Simulation summary

At the rev-vdW-DF2 level, gaseous Hf(C11H19O4)2(NMe2)2 (C11H19O4 has SMILES CC(C)(C)OC(=O)C=C([O-])OC(C)(C)C) (of the crystal in space group P-1, Z = 4 (primitive cell), hypothetical packing adopted from the Ti analogue) shows a magnitude of the molecular dipole of 1.02 D, a mean distance between bonded hafnium and oxygen atoms of 2.144 Å and a mean distance between bonded hafnium and nitrogen atoms of 2.062 Å. According to ωB97X-D3(BJ), gaseous RuH(CH2CHCH2)2(NH2) has an electric dipole magnitude of 0.80 D.